formula & symmetry & system & theory & remark & result \\
\hline
bare Cu(111) slab & - & N atom (bonded to H, N and C) of intact adsorbed benzotriazole, at a coverage of 1.14/nm² & r²SCAN ΔSCF on r²SCAN+rVV10 geometries & not checked against measurements & core-level N 1s binding-energy shift (relative to N bonded to H, C and N in gaseous benzotriazole, after adding the adsorbate-free surface's work function) -1.03 eV; initial-state part of the N 1s shift (relative to N bonded to H, C and N in gaseous benzotriazole, after adding the adsorbate-free surface's work function) 1.92 eV; final-state (screening) part of the N 1s shift (relative to N bonded to H, C and N in gaseous benzotriazole, after adding the adsorbate-free surface's work function) -2.95 eV \\
Mo(110), with half a layer of O in threefold hollows (2×1) & - & N atom (in C6H18HfN3; bonded to 2 C and Hf; one of 2 alike) of reacted Hf(NMe2)4 (split into C6H18HfN3 (on Mo and O) and C2H6N (on Mo)), coverage 0.89 per nm² & r²SCAN ΔSCF on r²SCAN+rVV10 geometries & not checked against measurements; other products may be lower; the hole is probably overscreened in this small cell & N 1s core-level shift (CLS) referenced to N with 2 C and one Hf as neighbors in the free Hf(NMe2)4 molecule, with the adsorbate-free substrate's work function added 0.07 eV; final-state (screening) part of the N 1s shift (relative to N bonded to 2 C and Hf in gaseous Hf(NMe2)4, after adding the adsorbate-free surface's work function) -1.42 eV \\
surface-hydroxylated m-HfO$_{2}$($\bar{1}$11) (2.3 OH_t and 2.3 OH_br per nm²) & - & N atom (bonded to H and 2 C, and to Hf of the surface; donating an H bond to O) of intact adsorbed HNMe2, at a coverage of 0.76/nm² & r²SCAN ΔSCF on r²SCAN+rVV10 geometries & not checked against measurements & core-level N 1s binding-energy shift (relative to N bonded to H and 2 C in gaseous HNMe2) -0.30 eV; initial-state part of the N 1s shift (relative to N bonded to H and 2 C in gaseous HNMe2) 1.41 eV; final-state (screening) part of the N 1s shift (relative to N bonded to H and 2 C in gaseous HNMe2) -1.71 eV \\
a-SiO$_{2}$ with OH coverage of 4.1 nm⁻² & - & N atom (bonded to 2 C and Al; accepting an H bond from O) of intact adsorbed Al(NMe2)3, at a coverage of 0.69/nm² & PBEsol ΔSCF on r²SCAN+rVV10 geometries & not checked against measurements; one small patch, and a learned potential made the glass; the surface is metastable, as it has a lower form; at best metastable, as a reacted form is lower & N 1s core-level shift vs. N bonded to 2 C and Al in gaseous tris(dimethylamido)aluminum 0.54 eV \\
Si3N4 on the polar faces of Al0.25Ga0.75N & - & N atom (bonded to 1 Al at 1.81 Å and 2 Ga at 1.85 Å; 3.7 Å from the defect's centre; 1.0 Å into the Al0.25Ga0.75N from the interface at the N face (000-1) of Al0.25Ga0.75N) at an N vacancy (charge -1; 2.3 Å into the amorphous Si3N4 from the interface at the N face (000-1) of Al0.25Ga0.75N) in a stack & r²SCAN ΔSCF on HSE06 geometries & atoms' shifts narrowly missed their lab check; one small model of the interface; includes a wider rearrangement of the stack; a bond of the stack has broken & XPS binding-energy shift of N 1s from the same atom's defect-free value -2.74 eV \\
Si0.5Ge0.5(100)-(2×1), with one H on each dimer atom & - & N atom (in C6H18N3Zr; bonded to 2 C and Zr; one of 3 alike) of the adsorbed product of the step Si-H* + Zr(NMe2)4 → Si-Zr(NMe2)3* + HNMe2, coverage 0.82 per nm² & PBEsol ΔSCF on r²SCAN+rVV10 geometries & not checked against measurements; one random arrangement of the alloy; the product may have lower forms & N 1s XPS chemical shift referenced to nitrogen bonded to 2 C and Zr in gaseous tetrakis(dimethylamido)zirconium(IV) 0.00 eV \\
2H-tungsten diselenide & - & nitrogen-chlorine pair (NSe–ClSe), 2H polytype, at the measured lattice, charge 0, atom: N with 3 W at 2.00 Å, part of the defect & HSE06 ΔSCF on r²SCAN geometries & such values missed their lab check & N 1s BE shift referenced to the nitrogen-on-selenium defect with charge -1 0.65 eV \\
bare W(110) slab & - & N atom (bonded to 2 C, and to W of the surface) of intact adsorbed pyridine, at a coverage of 0.88/nm² & RPBE ΔSCF on r²SCAN+rVV10 geometries & not checked against measurements & core-level N 1s binding-energy shift (relative to N bonded to 2 C in gaseous pyridine, after adding the adsorbate-free surface's work function) -1.77 eV \\
bare TiN(100) & - & N atom (in C2H6N; bonded to 2 C, and to Ti of the surface) of reacted Sn(NMe2)4 (split into C6H18N3Sn (on Ti) and C2H6N (on Ti)), coverage 0.86 per nm² & r²SCAN ΔSCF on r²SCAN+rVV10 geometries & not checked against measurements; other products may be lower & Fermi-referenced nitrogen 1s binding energy plus the adsorbate-free surface's work function, minus the 1s binding energy of nitrogen bonded to 2 C and Sn in gaseous Sn(NMe2)4 -2.85 eV; ΔE$_{B}$(N 1s), initial-state part (vs. N bound to 2 C and Sn in gas-phase Sn(NMe2)4, adsorbate-free surface WF added) -0.81 eV; final-state (screening) part of the N 1s shift (relative to N bonded to 2 C and Sn in gaseous Sn(NMe2)4, after adding the adsorbate-free surface's work function) -2.04 eV \\
bare Ir(111) & - & N atom (in FN; bonded to F, and to Ir of the surface) of reacted NF3 (split into FN (on Ir) and 2 × F (on Ir)), coverage 0.98 per nm² & PBEsol ΔSCF on r²SCAN+rVV10 geometries & not checked against measurements; other products may be lower & ΔBE(N 1s) vs. N bonded to 3 F in gas-phase NF$_{3}$, after adding the work function Φ of the adsorbate-free surface -10.08 eV \\
a-HfO$_{2}$ between two TiN(001) contacts (5.2 extra O/nm²) & - & N atom (bonded to 5 Ti at 2.08 to 2.13 Å; 3.2 Å from the defect's centre; in the electrode's outer plane) at Cl on O's site (2.3 Å into the amorphous HfO2 from the electrode's outer plane) in a stack & LAK ΔSCF on r²SCAN geometries & atoms' shifts narrowly missed their lab check; one small model of the interface; the stack has a lower, rebuilt form & XPS binding-energy shift of N 1s from the same atom's defect-free value 0.12 eV \\
Ru(0001), with a full layer of H in fcc hollows & - & N atom (bonded to 2 H and N) of intact adsorbed N2H4, coverage 0.99 per nm² & PBEsol ΔSCF on r²SCAN+rVV10 geometries & not checked against measurements & N 1s core-level shift relative to N bonded to 2 H and one N in gas-phase N$_{2}$H$_{4}$ after adding the work function of the adsorbate-free surface -1.22 eV \\
beta-silicon nitride & - & hydrogen-vacancy pair (H$_\text{i}$–v$_\text{N}$), charge -2, on the N site with 3 Si at 1.73 to 1.74 Å, atom: N with 3 Si at 1.69 to 1.95 Å, 2.5 Å from the defect & HSE06 ΔSCF on r²SCAN geometries & such values missed their lab check & N 1s core-level shift relative to the same site in the perfect crystal -2.12 eV; N 1s binding energy minus its site-averaged value in the defect-free lattice -2.02 eV \\
Si2N2O & Cmc21 & B on Si's site next to a vacancy of O, charge +1, atom: N with 1 B at 1.47 Å and 2 Si at 1.74 to 1.75 Å, 1.5 Å from the defect & r²SCAN ΔSCF & such values missed their lab check & change in nitrogen 1s binding energy from its perfect-crystal value 0.69 eV; N 1s initial-state CLS vs. defect-free bulk 0.76 eV; screening contribution to the N 1s binding-energy shift with respect to the pristine crystal -0.07 eV \\
tetragonal rutile tin dioxide & - & vacancy-nitrogen pair (VO–NO), charge +1, atom: N with 3 Sn at 1.99 to 2.10 Å, part of the defect & PBEsol ΔSCF on r²SCAN geometries & such values missed their lab check & N 1s BE shift referenced to the nitrogen-on-oxygen defect with charge -1 1.43 eV \\
gallium nitride & - & selenium dopant on a nitrogen site (SeN), charge +1, atom: N with 4 Ga at 1.91 to 1.96 Å, 3.3 Å from the defect & HSE06 ΔSCF on r²SCAN geometries & such values missed their lab check & change in nitrogen 1s binding energy from its perfect-crystal value 0.46 eV \\
adsorbate-free CoSi$_{2}$(111) cut to expose an intact Si-Co-Si sandwich layer & - & N atom (in C6H18N3Sn; bonded to 2 C and Sn) of reacted Sn(NMe2)4 (split into C6H18N3Sn (on Co and Si) and C2H6N (on Si)), at a coverage of 0.91/nm² & r²SCAN ΔSCF on r²SCAN+rVV10 geometries & not checked against measurements; other products may be lower; the hole is probably overscreened in this small cell & Fermi-referenced nitrogen 1s binding energy plus the adsorbate-free surface's work function, minus the 1s binding energy of nitrogen bonded to 2 C and Sn in gaseous Sn(NMe2)4 0.14 eV; final-state (screening) part of the N 1s shift (relative to N bonded to 2 C and Sn in gaseous Sn(NMe2)4, after adding the adsorbate-free surface's work function) -1.80 eV \\
hydroxylated α-Al$_{2}$O$_{3}$(0001) (15.3 bridging OH/nm²) & - & N atom (in C6H18N3Zr; bonded to 2 C and Zr; one of 3 alike) of the adsorbed product of the step O-H* + Zr(NMe2)4 → O-Zr(NMe2)3* + HNMe2, at a coverage of 0.73/nm² & PBEsol ΔSCF on r²SCAN+rVV10 geometries & not checked against measurements; the product may have lower forms & N 1s XPS chemical shift referenced to nitrogen bonded to 2 C and Zr in gaseous tetrakis(dimethylamido)zirconium(IV) -1.46 eV \\
aluminum nitride & - & germanium dopant on an aluminum site (GeAl), charge +1, atom: N with 1 Ge at 1.87 Å and 3 Al at 1.92 to 1.94 Å, 1.9 Å from the defect & HSE06 ΔSCF on r²SCAN geometries & such values missed their lab check & change in nitrogen 1s binding energy from its perfect-crystal value 1.25 eV \\
nitrided SiO$_{2}$ layer on (001)-oriented Si & - & N atom (bonded to 3 Si at 1.72 to 1.80 Å; 3.5 Å from the defect's centre; 0.4 Å into the amorphous SiO2 from the interface) at a Si dangling bond (backed by three Si) (charge 0; spin moment 1 μB; 1.4 Å into the Si from the interface) in a stack & PBEsol ΔSCF on HSE06 geometries & atoms' shifts narrowly missed their lab check; one small model of the interface; the mean of any spin-split line & XPS binding-energy shift of N 1s from the same atom's defect-free value -0.03 eV \\
amorphous InGaZnO4 with 6.9 OH per nm² & - & N atom (in C8H25N4Zr; bonded to 2 C and Zr, and to Ga of the surface) of reacted Zr(NMe2)4 (turned into C8H25N4Zr (with H from the slab, on Ga and O)), coverage 0.86 per nm² & PBEsol ΔSCF on r²SCAN+rVV10 geometries & not checked against measurements; one small patch, and a learned potential made the glass; the surface is metastable, as it has a lower form; other products may be lower & N 1s XPS chemical shift referenced to nitrogen bonded to 2 C and Zr in gaseous tetrakis(dimethylamido)zirconium(IV) 0.39 eV \\
clean RuAl(110) & - & N atom (bonded to 2 Ru and Al of the surface) of reacted NF3 (split into N (on Al and Ru) and 3 × F (on Al and Ru)), at a coverage of 1.00/nm² & PBEsol ΔSCF on r²SCAN+rVV10 geometries & not checked against measurements; other products may be lower & ΔBE(N 1s) vs. N bonded to 3 F in gas-phase NF$_{3}$, after adding the work function Φ of the adsorbate-free surface -12.06 eV \\
Si$_{3}$N$_{4}$ on (111)-oriented Si & - & N atom (bonded to 1 H at 1.02 Å and 2 Si at 1.70 to 1.73 Å; 0.9 Å into the amorphous Si3N4 from the interface) in a stack & PBEsol ΔSCF on HSE06 geometries & atoms' shifts narrowly missed their lab check; one small model of the interface & N 1s CLS vs. mean BE inside a-Si$_{3}$N$_{4}$ -0.45 eV; initial-state N 1s CLS (vs. a-Si$_{3}$N$_{4}$ interior average) -0.27 eV; core-hole screening contribution to the N 1s shift with respect to the average line in the interior of the amorphous Si$_{3}$N$_{4}$ -0.18 eV \\
Si$_{3}$N$_{4}$ on polar GaN surfaces & - & N atom (bonded to 1 H at 1.03 Å, 2 Si at 1.84 to 2.10 Å and 1 Ga at 2.03 Å; 3.4 Å from the defect's centre; 1.4 Å into the amorphous Si3N4 from the interface at the Ga face (0001) of GaN) at a Ga dangling bond (backed by three N) (charge -1; 0.5 Å into the GaN from the interface at the Ga face (0001) of GaN) in a stack & HSE06 ΔSCF & atoms' shifts narrowly missed their lab check; one small model of the interface; the defect has rebonded away from its first site & XPS binding-energy shift of N 1s from the same atom's defect-free value -1.11 eV \\